- free-standing (001) slab of polar orthorhombic (Pca21) HfO2 with 4 cation layers, polar c axis, bare surfaces, positive and negative faces defined by the polarization before relaxation: PBEsol on r2SCAN+rVV10 geometries (remark: not checked against measurements; the film left that phase as it relaxed, and what it became depends on the search) excess energy per surface area (mean of both faces, relative to the crystal) 1.630 J/m², energy relative to the bulk monoclinic (P21/c) phase 726.2 meV per cation, vacuum level at the polarization's positive face minus that at its negative face 0.00 eV
- a free-standing (101) film of 8 cation layers cut from polar orthorhombic (Pca21) Hf0.5Zr0.5O2, polar axis c, Hf and Zr in alternate planes, with 1 × (O²⁻ added on the positive face and O²⁻ taken off on the negative face) per 37 Å² cell: r2SCAN+rVV10 (remark: not checked against measurements; includes the effect of the field from its faces' net charge; it may have no barrier to the lower form; only metastable) excess energy per surface area (mean of both faces, relative to the crystal) 2.317 J/m², energy relative to the bulk monoclinic (P21/c) phase 703.9 meV per cation, energy change from the bare film (per pair of charges put on the faces, negative if favorable) 0.504 eV, energy above the lowest structure found for this film 63 meV per cation
- substrate-free ZrO2 film 3 cation layers thick, cut parallel to the (101) plane of the tetragonal P42/nmc crystal, indexed with a = 3.6 Å, b = 3.6 Å, c = 5.2 Å, slab cell relaxed in plane, per-area values normalized to the as-cut area, no adsorbates: HSE06 on r2SCAN+rVV10 geometries (remark: not checked against measurements; the film left that phase as it relaxed, and what it became depends on the search) excess energy per surface area (mean of both faces, relative to the crystal) 0.894 J/m², energy relative to the bulk monoclinic (P21/c) phase 518.0 meV per cation, magnitude of the difference between its faces' vacuum levels 0.00 eV